Computed values

- the aqueous cleavage of the In-P bond of InCl2(H2O)-PH2 (a cluster model of InP) by OH⁻, 3 further explicit waters, etchant at 1 mol/L, hydrolysis: B3LYP-D4/C-PCM (remark: this method missed its lab check; the metal has fewer neighbors than in many solids, so may react far more easily than its film; the metal may hold too few waters; ωB97M-V's barriers on metals are below measured ones) Gibbs free energy at 25 °C of the upper point relative to the lower point (points taken from the ωB97M-V barrier) 99.8 kJ mol⁻¹
- bare Cu(111) surface, bis(ethylcyclopentadienyl)ruthenium adsorbed on a full inhibitor layer of methanesulfonic acid (bound by MeSO3H → CH3SO3* + ½ H2; 5.4 per nm²), surface cell area 1.48 nm²: transition-state theory on optB88-vdW//r2SCAN+rVV10 (remark: not checked against measurements; the reference layer relaxed to a lower form; with estimated vibrations) molecular desorption activation energy from the local Arrhenius slope at 250 °C 0.73 eV, base-10 logarithm of the rate constant for desorption of the intact molecule in s⁻¹ at 150 °C 9.5, base-10 logarithm of the rate constant for desorption of the intact molecule in s⁻¹ at 250 °C 11.2, base-10 logarithm of the rate constant for desorption of the intact molecule in s⁻¹ at 350 °C 12.3
- hydrogen interstitial (H_i) in a-In-Ga-Zn-O with In:Ga:Zn = 2:3:1, averaged over samples, E_F at the CBM, relative to ½H2: r2SCAN (remark: a learned potential made the glass; not checked against measurements) lowest defect formation energy over all sites, charge state +1 -1.20 eV, energy of formation at the most favourable site (charge -1, only the hydride included at -1) 0.73 eV
- reaction Al(iPr-amd)I* → AlI* + iPr-amd* on Al/Co-terminated CoAl(110), iPr-amd: N,N'-diisopropylacetamidinate: r2SCAN+rVV10//rev-vdW-DF2 (remark: the same calculation in rev-vdW-DF2 missed its lab check; a bond is so stretched that an adsorbate may be little more than its pieces; the program warned about an electronic state; the barrier may be far too high, as the path may not begin at the reactant's lowest pose; the slab's lower magnetic state isn't used) activation energy from the adsorbed reactant 1.66 eV
- bixbyite indium oxide, aluminum on the indium site (Al_In), Wyckoff 8a site, 6-fold coordinated by O, mean neighbour distance 2.18 Å: HSE06 q_min (lowest stable charge state) 0.00 e
- clean Al(111) surface after uptake of 1.2 I atoms/nm², removal of one surface atom as AlI(g), 0.83 nm² supercell: rev-vdW-DF2//r2SCAN+rVV10 (remark: not checked against measurements; an upper bound) ΔE_removal at the most favorable site found, with any ligands drawn from the surface 2.37 eV
- silicon (Si), palladium substitutional (Pd_Si), total spin moment of 0 μB in the 0 charge state and 1 μB in the -1 charge state: HISS + one-dimensional multiphonon theory with HSE06 coupling (remark: the spin is unsure; the carrier changes its orbital on the way; from an extrapolated curve; such values missed their lab check badly, and real capture can be far faster) direct NMP electron capture cross section, 300 K, charge state 0 1.6e-17 cm²
- first intermediate of Si–Sn bond scission in SiF3-SnH3 (SiGeSn cluster model) by aqueous OH⁻, 3 further explicit waters, etchant at 1 mol/L, associative path; at this point: adduct: ωB97M-V/SMD//B3LYP-D4 WBI(Si–Sn_leaving) 0.84, intrinsic atomic orbital (IAO) charge on the Si center 1.63 e, IAO partial charge of the leaving tin atom 0.34 e, Si–O Wiberg index for the newly created bond 0.70
- ligand-exchange intermediate for TiBr4(g) + Al(CH3)3(g) → Ti(CH3)Br3(g) + Al(CH3)2Br(g), spin multiplicity 1, containing both the breaking and the forming bonds: ωB97X-D3(BJ) Ti–Br separation for the bond that undergoes scission in the reaction 2.70 angstrom, Mayer bond order (MBO) of the Ti–Br bond cleaved during the reaction 0.56, Al–C separation for the bond that undergoes scission in the reaction 2.01 angstrom, Mayer bond order (MBO) of the Al–C bond cleaved during the reaction 0.73, d(Ti–C) for the bond formed by the reaction 2.46 angstrom, Mayer bond order of the new Ti–C bond made by the reaction 0.49
- ordered Hf0.5Zr0.5O2 (Pc, No. 7), defect pair of nitrogen on the oxygen site and a vacancy on the oxygen sublattice (N_O–V_O), polar o-phase, Hf/Zr on alternating (001) planes, q = +3, at sites O (2 Hf at 2.04–2.14 Å, 1 Zr at 2.17 Å) and O (2 Zr at 2.03–2.16 Å, 1 Hf at 2.13 Å): r2SCAN (remark: such values missed their lab check) O 1s BE shift vs. defect-free bulk in the initial-state approximation (single atom 3.3 Å from the defect centre, higher-valued of 2 environments at this distance) 0.69 eV, initial-state ΔBE(O 1s) vs. defect-free crystal (single atom at r = 3.6 Å from defect center) 0.48 eV, initial-state ΔBE(O 1s) vs. defect-free crystal (single atom at r = 4.1 Å from defect center) 0.64 eV, initial-state ΔBE(O 1s) vs. defect-free crystal (single atom at r = 4.2 Å from defect center) 0.39 eV, initial-state ΔBE(O 1s) vs. defect-free crystal (single atom at r = 4.3 Å from defect center) 0.60 eV, initial-state ΔBE(O 1s) vs. defect-free crystal (single atom at r = 5.8 Å from defect center) 0.66 eV
- bare Ru(0001) surface, reaction Ru(cymene)(chd) → Ru(cymene)* + chd* (Ru(cymene)(chd) = (1,3-cyclohexadiene)(p-cymene)ruthenium) at a full inhibitor layer of bis(dimethylamino)dimethylsilane (bound by SiMe2(NMe2)2 → SiC6H17N2* + ½ H2; 1.9 per nm²), surface cell area 1.57 nm²: rev-vdW-DF2//r2SCAN+rVV10 (remark: not checked against measurements; the inhibitors move aside, over an unknown barrier; the top may be a constrained point on the way into the layer) apparent barrier (transition state vs. separated reactants) 4.10 eV, change in transition-state energy due to the inhibitor (inhibited − uninhibited, most favorable site on each) 6.31 eV
- amorphous SiO2 with 4.1 OH per nm², reaction [C2H3O2]* + HfCl4 → Cl* + [C2H3O2]HfCl3 at a full inhibitor layer of acetic acid (bound by AcOH + OH* → C2H3O2* + H2O; 3.4 per nm²), less one molecule per cell,, 1.45 nm² cell: ωB97M-V//r2SCAN+rVV10 (remark: not checked against measurements; one patch of a glass that a learned potential made; the slab has a lower form) apparent barrier (transition state vs. separated reactants) 0.05 eV, energy barrier with respect to the adsorbed state 1.40 eV, energy of the adsorbed products relative to the separated reactants -0.92 eV, net reaction energy with reactants and products at infinite separation 0.09 eV
- amorphous Al2O3 (7.2 F nm⁻²), reaction Al* + F* + CH4(g) → Al(CH3)* + HF(g) at a top Al atom (originally bonded to 2 O and 2 F), 1.11 nm² supercell: ωB97M-V//r2SCAN+rVV10 (remark: not checked against measurements; one patch of a glass that a learned potential made; the surface is metastable, as it has a lower form) energy change on ligand uptake 1.82 eV
- beta-silicon nitride, mercury on the silicon site (Hg_Si), total spin moment of 2 μB in the 0 charge state and 1 μB in the -1 charge state: HSE06 (remark: such values missed their lab check) reorganisation energy λ for q = 0, starting at the q = -1 equilibrium geometry 0.53 eV, mean number of phonons emitted (Huang–Rhys factor) on relaxing in charge state 0 from the charge -1 geometry 21, effective vibrational energy ħΩ of the charge 0 state along the 0/-1 configuration coordinate 16 meV, reorganisation energy λ for q = -1, starting at the q = 0 equilibrium geometry 0.65 eV, mean number of phonons emitted (Huang–Rhys factor) on relaxing in charge state -1 from the charge 0 geometry 24, effective vibrational energy ħΩ of the charge -1 state along the 0/-1 configuration coordinate 20 meV
- monoclinic gallium oxide, lithium interstitial (Li_i), lowest formation energy configuration for each q: HSE06 (remark: not checked against measurements) relaxation volume at charge +1, Fermi level at the top of the valence band 5.6 Å³, relaxation volume in charge state +1 with the Fermi level at the conduction band minimum 13.0 Å³, formation energy shift per percent of tensile biaxial (001) strain, q = +1, at E_F = E_V -143 meV/%, dE_f/dε (uniaxial stress ∥ [100], tensile ε > 0, q = +1, E_F = E_VBM) -92 meV/%
- Al(C2H5)2I* on Al-terminated θ-CuAl2(001): rev-vdW-DF2 d_min(Al_ads-Al_surf) 2.81 angstrom, smallest bond length between I of the adsorbate and Al of the surface 2.80 angstrom, adsorbate Al–C bond length 2.00 angstrom, max. C-C bond length (adsorbate) 1.54 angstrom, adsorbate Al–I bond length 2.73 angstrom
- gas-phase reaction Sc(C5Me5)3 → Sc(C5Me5)2 + C5Me5: a collision-limit estimate on PBE0-D3(BJ) (remark: not checked against measurements) log10 of an upper bound on the high-pressure rate constant in s⁻¹ at 200 °C 10.9
- gas-phase DEA reaction e⁻ + PBr → P⁻ + Br: ωB97M-V//ωB97X-D3(BJ) (remark: not checked against measurements) minimum energy thermochemically required for the reaction at 0 K 1.97 eV
- (2×1) Si0.5Ge0.5(100) with one hydrogen atom chemisorbed on each atom of the surface dimers, etch step (*Ge)(*GeH)(*Si)SiF + HF(g) + H2O(g) → (*Ge)(*GeH)SiF2 + *SiH + H2O(g) (HF breaking the Si-Si back bond, with H2O as the proton's relay), silicon atom with starting bonds of 1.61 Å to fluorine, 2.36 Å to silicon and 2.40 and 2.46 Å to germanium, losing the 2.36 Å bond, 1.22 nm² simulation cell: transition-state theory on rev-vdW-DF2//r2SCAN+rVV10 (remark: r2SCAN+rVV10 missed its lab check on barriers; one random arrangement of the alloy) log10(k/s⁻¹) for barrier crossing from the adsorbed state at 25 °C -7.4, log10(k/s⁻¹) for barrier crossing from the adsorbed state at 250 °C 0.5, log10(k/s⁻¹) for barrier crossing from the adsorbed state at 600 °C 4.6
- gaseous InMe2(OSiMe3), name: dimethyl(trimethylsiloxo)indium: PBE0-D3(BJ)//ωB97X-D3(BJ) (remark: not checked against measurements) vertical ionization energy 8.81 eV, AIE 8.35 eV, adiabatic EA 0.69 eV, anion vertical detachment energy 1.61 eV
- AlN (wurtzite), Ca content 16.7% and Hf content 16.7% of cation sites, fully relaxed, single Al32Ca8Hf8N48 SQS: r2SCAN+rVV10 κ_⊥ (static, perpendicular to c, fixed strain) 9.66, c-axis static dielectric constant, strain-clamped 12.53
- SiCl3N(CH3)2/CoSi(100) with mixed Co/Si termination: RPBE//rev-vdW-DF2 (remark: the same calculation in rev-vdW-DF2 missed its lab check; an adsorbed state has a lower form, perhaps behind a barrier) energy of adsorption (negative = exothermic) 0.33 eV, ΔE_form against gas-phase CH4, NH3, SiH4, HCl and H2 0.14 eV
- sinoite (disilicon dinitride oxide), palladium on the silicon site (Pd_Si): HSE06 shortest Pd–O bond length, q = +1 1.88 angstrom, Pd dopant offset from the lattice site at q = +1 0.27 angstrom, shortest Pd–O bond length, q = 0 1.92 angstrom, Pd dopant offset from the lattice site at q = 0 0.36 angstrom, shortest Pd–O bond length, q = -1 1.94 angstrom, Pd dopant offset from the lattice site at q = -1 0.43 angstrom
- amorphous InGaZnO4, O atom (bonded to 2 In, 1 Ga and 1 Zn; 3.68 Å from the defect) at interstitial H (charge -1; as H on metal; nearest metals Zn at 1.7 Å, Ga at 1.9 Å, In at 3.0 Å, In at 3.3 Å and Zn at 3.4 Å): r2SCAN (remark: not checked against measurements; a learned potential made the glass; usually not the lowest form at this charge; without the cell's charged background, about 0.2 eV higher per unit of positive charge; with the core hole its sign may differ) O 1s XPS binding energy shift (initial-state approximation) referenced to the mean of all O sites in the defect-free film -0.42 eV, initial-state O 1s core-level shift (CLS) from the same atom's binding energy in the pristine structure -0.05 eV